First-principles data

Q: What does PBE+D3 give for a neutral In vacancy in Cu2InAlSe4 (I-4) (32-atom cell, from the pure elements)?
A: The defect formation energy is 2.59 eV.

Task: estimate the PET-OMat-S+D3(BJ) (machine-learned potential) result for monoclinic YTaBr8 (P2, monoclinic).
Answer: highest zone-centre vibration of the computed cell 260.4 cm⁻¹

Task: estimate the GGA-PBEsol result for orthorhombic Pb2SnSe2S (Fmm2, orthorhombic).
Answer: volume 26.8 Å³ per atom

Q: What does PBE+D3(BJ) give for MoReS4 (Pmma)?
A: The volume is 17.0 Å³ per atom.